Compound  Space group  Case  Method  Result
Ba$_7$Bi$_3$O$_2$  #139  -  DFT (r2SCAN)  lattice constant a 5.379 Å; lattice constant c 29.49 Å
Mg2Cd3SeTe4  R3m  -  DFT (r2SCAN)  electron effective mass 0.14 electron masses
(010) Rb$_2$SnZn$_2$Te$_4$ surface  #12  d$_{slab}$ = 8.9 Å  HISS+SOC  theoretical smallest direct gap 1.854 eV
ordered CdS$_{0.8}$Se$_{0.2}$  #166  -  DFT (r2SCAN)  formation energy -0.72 eV per atom